DFT results

[DFT-PBEsol] cubic TaRhCoZn (F-43m, no. 216): volume = 13.5 Å³/atom
[hybrid DFT (HSE06)] rhombohedral ScTlSe2 (R-3m, no. 166): volume = 26.2 Å³/atom
[hybrid DFT (HSE06)] monoclinic PbN3Cl (P21/m, no. 11), neutral vacancy on the N sublattice (site 1 of 3), 40-atom cell, from the pure elements: formation energy = -0.05 eV
[r²SCAN+rVV10] cubic ScZrRuCo (110) (F-43m, no. 216), 11.2 Å film: density of states within about 0.2 eV of the Fermi level = 0.747 states/eV per atom
[MACE-MPA-0+D3(BJ) (machine-learned potential)] monoclinic Bi3AsSe3 (P21/m, no. 11): bulk modulus = 41 GPa
[PET-OMat-S (machine-learned potential)] YSc5InN7 (Cm), neutral Y-on-Sc antisite (site 3 of 5), 28-atom cell, from the pure elements: formation energy = 0.58 eV
[DFT-PBEsol] tetragonal Sr2Cu4GaSn3 (P-4m2, no. 115), neutral Xe interstitial defect, 30-atom cell, from the pure elements: formation energy = 4.97 eV
[DFT-PBEsol] tetragonal Ag3Cu (P4/nmm, no. 129), neutral vacancy on the Cu sublattice, 32-atom cell: density of states within about 0.4 eV of the Fermi level = 0.289 states/eV per atom
[hybrid DFT (HSE06)] tetragonal Ca3W2N6 (101) (I4/mmm, no. 139), 7.6 Å film: ionization energy = 4.76 eV
[SevenNet-0 (machine-learned potential)] monoclinic Ga4N3As (Pm, no. 6), P-for-As substitution, 1 in 4: substitution energy = -0.44 eV
[hybrid DFT (HSE06)] ScCoFeGe2 (I-4m2), (100) surface, 3.9 Å film: calculated band gap = 0.00 eV
[PET-OMAD-S (machine-learned potential)] trigonal Y3Pt2AgIn3 (P31m, no. 157), neutral vacancy on the In sublattice, 27-atom cell, from the pure elements: formation energy = 1.18 eV
[hybrid DFT (HSE06)] tetragonal MgY3Ir2 (101) (P4/mmm, no. 123), 9.9 Å film: work function = 3.45 eV
[hybrid DFT (HSE06)] scheelite-type strontium molybdate, H-for-O substitution, 12.5% H: lattice constant c = 11.99 Å, mean distance from the doped site to its nearest neighbour = 1.743 Å, change in volume per atom = 0.120 %
[DFT-PBEsol] tetragonal U2N2Te (I4/mmm, no. 139), S-for-N substitution, 1 in 10: lattice constant a = 3.887 Å, lattice constant c = 12.38 Å, mean distance from the doped site to its 4 nearest neighbours = 2.485 Å, change in volume per atom = 3.171 %
[DFT (LDA)] trigonal Li2UN2 (P-3m1, no. 164): net magnetic moment = 0.28 μB/atom
[LDA+U] monoclinic CsZnAs (010) (C2/m, no. 12), 8.3 Å film: ionization energy = 2.81 eV
[DFT-PBEsol] monoclinic AgGaSeS (Pc, no. 7): longitudinal speed of sound in a polycrystal = 4.162 km/s, transverse speed of sound in a polycrystal = 1.957 km/s, elastic Debye temperature = 232.0 K
[DFT (r2SCAN)] orthorhombic ZrMoGe (010) (Pnma, no. 62), 3.5 Å film: surface energy = 2.14 J/m2
[r²SCAN+rVV10] trigonal La2GeI2 (P-3m1, no. 164), 2D sheet, 1 layer (remark: doubtful): hole mass (harmonic mean over directions) = 0.412 m_e
[DFT-PBEsol] tetragonal BeHg3S4 (100) (I-42m, no. 121), 5.6 Å film: electron affinity = 4.96 eV
[DFT (r2SCAN)] orthorhombic CaMgGe (100) (Pnma, no. 62), 14.8 Å film: electron affinity = 1.78 eV
[HISS] Mo2VO6 (P42/mnm): net magnetic moment = 0.33 μB/atom
[HISS] VSb2Se4 (C2/m), neutral V vacancy (site 2 of 2), 28-atom cell (remark: doubtful: the moment doesn't fit the electron count, so bands are partly filled on this k-mesh): calculated widest gap near the Fermi level = 1.408 eV, calculated gap between filled and empty levels = 0.000 eV, net spin moment of the cell = 7.499 μB, largest spin moment on one atom = 2.682 μB
[DFT (r2SCAN)] SrLa4 (I4/mmm), Eu substituting for Sr, 1 in 5 (remark: doubtful: the cells may be in different spin or electronic states, so their differences needn't come from the stated change): density of states within about 0.4 eV of the Fermi level = 1.198 states/eV per atom
[hybrid DFT (HSE06)] orthorhombic Tl2PdCl3Br (Amm2, no. 38), Cd-for-Tl substitution, 1 in 8: substitution energy = 1.45 eV
[hybrid DFT (HSE06)] orthorhombic strontium zirconate (Pnma, no. 62), Ca-for-Sr substitution, 1 in 8: calculated widest gap near the Fermi level = 5.371 eV, calculated gap between filled and empty levels = 5.371 eV
[optB88-vdW] tetragonal K2HgGeSe4 (I-42m, no. 121), S-for-Se substitution, 1 in 16 (remark: doubtful: it includes the strain energy of another functional's geometry): substitution energy = -0.30 eV
[SevenNet-l3i5 (machine-learned potential)] cubic TiIrPdCu (F-43m, no. 216): shear modulus (Hill average) = 30.06 GPa, Young's modulus (Hill average) = 85.44 GPa, elastic constant C11 = 192.9 GPa, elastic constant C12 = 174.1 GPa, elastic constant C44 = 61.99 GPa, Poisson's ratio (Hill average) = 0.421
[hybrid DFT (HSE06)] orthorhombic CdZn4S3Te2 (100) (Imm2, no. 44), 8.1 Å film: surface energy = 0.27 J/m2
[hybrid DFT (HSE06)] orthorhombic YCuMnTe3 (Cmcm, no. 63), 2D sheet, 1 layer: largest spin moment on one atom = 4.505 μB
[DFT (r2SCAN)] AuZn2Ga, (110)-oriented film, about 7 Å thick, with Ag for the outermost Au: density of states within about 0.2 eV of the Fermi level = 0.286 states/eV per atom